## β-gallia, Be–vacancy complex (Be_{Ga}–V_{Ga}), charge -1, spin 1/2, on the Ga site with 4 O at a mean 1.84 Å and the Ga site with 6 O at a mean 2.00 Å, about C1 symmetry, nucleus: Ga with 5 O at 1.86 to 2.05 Å, 2.72 Å from the atom with the most spin
PBEsol on HSE06 geometries results
remark: this charge is never the stable one; the ground state is unsure; the isotropic part lacks core polarization
A_iso(⁶⁹Ga): -5.02 MHz
⁶⁹Ga anisotropic hyperfine parameter b (A∥ = a + 2b): 1.17 MHz

## zinc-blende gallium monoarsenide, substitutional Os on the Ga site, charge 0, spin 1/2, about C3v symmetry, nucleus: Ga with 4 As at 2.45 to 2.46 Å, 4.09 Å from the atom with the most spin, mean of 3 alike
r2SCAN on HSE06 geometries results
remark: sensitive to the k-mesh; the isotropic part lacks core polarization; in a test radical the isotropic part was over 25% off the all-electron value
A_iso(⁶⁹Ga): 244 MHz
⁶⁹Ga anisotropic hyperfine parameter b (A∥ = a + 2b): 8.59 MHz

## hexagonal gallium mononitride, Ge–Mn complex (Ge_{Ga}–Mn_{Ga}), charge +1, spin 2, about C1 symmetry, nucleus: Ga with 4 N at 1.94 to 1.97 Å, 3.18 Å from the atom with the most spin
DD-PBE0 on HSE06 geometries results
remark: the isotropic part lacks core polarization
A_iso(⁶⁹Ga): 18.1 MHz
⁶⁹Ga anisotropic hyperfine parameter b (A∥ = a + 2b): 1.31 MHz

## cubic gallium monophosphide, O–vacancy complex (O_{P}–V_{Ga}), charge 0, spin 1, about C3v symmetry, nucleus: Ga with 4 P at 2.36 to 2.39 Å, 2.36 Å from the atom with the most spin, mean of 6 alike
HSE06 results
remark: the isotropic part lacks core polarization
A_iso(⁶⁹Ga): -9.14 MHz
⁶⁹Ga anisotropic hyperfine parameter b (A∥ = a + 2b): 3.37 MHz

## bixbyite In2O3 [Ia-3], Ga on In's site next to N on O's site, charge 0, spin 1/2, on the In site with 6 O at a mean 2.19 Å, about C1 symmetry, nucleus: Ga with 4 O at 1.97 to 2.25 Å and 1 N at 2.00 Å, part of the defect, 2.0 Å from the atom with the most spin
PBEsol on HSE06 geometries results
remark: the isotropic part lacks core polarization
A_iso(⁶⁹Ga): -108 MHz
⁶⁹Ga anisotropic hyperfine parameter b (A∥ = a + 2b): -0.81 MHz

## hafnium zirconate (HfZrO4) [Pc, No. 7], Ga–vacancy complex (Ga_{Hf}–V_{O}), polar orthorhombic phase, Hf and Zr in alternate (001) planes, charge -2, spin 1/2, on the O site with 2 Hf and 1 Zr at a mean 2.11 Å, about C1 symmetry, nucleus: Ga with 2 O at 1.97 to 2.04 Å, part of the defect, 3.05 Å from the atom with the most spin
r2SCAN on HSE06 geometries results
remark: the isotropic part lacks core polarization; in a test radical the isotropic part was over 25% off the all-electron value
A_iso(⁶⁹Ga): 744 MHz
⁶⁹Ga anisotropic hyperfine parameter b (A∥ = a + 2b): 58.8 MHz

## α-Al2O3 [R-3c], Ga on Al's site next to Ga on Al's site, charge +1, spin 1/2, about C1 symmetry, nucleus: Ga with 5 O at 1.84 to 2.04 Å, part of the defect, 2.39 Å from the atom with the most spin
HSE06 results
remark: the isotropic part lacks core polarization
A_iso(⁶⁹Ga): -57.4 MHz
⁶⁹Ga anisotropic hyperfine parameter b (A∥ = a + 2b): 1.67 MHz